Computed values

We ran HSE06 on r²SCAN geometries on AlP (F-43m) at 6.25% O occupancy of the P site (1.5×10²¹ O atoms per cm³) (periodic doping, neutral charge state, lattice vectors held at pristine r2SCAN values, 3m symmetry at the dopant, SOC off) (remark: not checked against measurements) and found that its projection of the CBM state onto O is 1.8 % and its conduction band edge spin splitting (minority minus majority) is -0.151 eV.

We ran HSE06 hybrid DFT on the complex formed by a vanadium-on-Si substitution and interstitial H in 4H-SiC (4H polytype, charge 0, spin 1, on the quasi-cubic site of Si, about Cs symmetry, nucleus: C with 3 Si at 1.84 Å and 1 V at 1.97 Å, 1.97 Å from the atom with the most spin, mean of 2 alike) and found that its A(¹³C) principal value (smallest in magnitude) is -8.00 MHz, its ¹³C hyperfine principal value A_2 (intermediate in magnitude) is -11.9 MHz, its largest-magnitude principal value of the ¹³C hyperfine tensor is -13.1 MHz and its core polarisation term of the ¹³C isotropic HFCC is 1.72 MHz.